DFT results

| crystal | space group | case | functional | computed electronic band gap [eV] |
|---|---|---|---|---|
| rhombohedral Al$_4$PtCo$_2$ | R$\bar{3}$m | R$\bar{3}$m ordered phase, 50% dissimilar pairs | BEEF-vdW | 0.00 |